{"compound": "ordered Mg0.25Cd0.5Hg0.25S", "space_group": "Pm", "system": "-2.4% axial strain in the [001] direction", "method": "PET-MAD-S 1.6 (machine-learned potential)", "cell volume per atom [A^3/atom]": 24.7}
{"compound": "PtAg", "space_group": "P6_3/mmc", "method": "HISS", "cell volume per atom [A^3/atom]": 16.0}
{"compound": "Al6PAs2Sb3", "space_group": "P3m1", "system": "(0001) biaxial strain, ε = -1.5%", "method": "GGA-PBEsol", "cell volume per atom [A^3/atom]": 25.0}
{"compound": "SrAu3Ag2", "space_group": "P6/mmm", "method": "SevenNet-0 (machine-learned potential)", "E_f [eV atom⁻¹]": -0.37}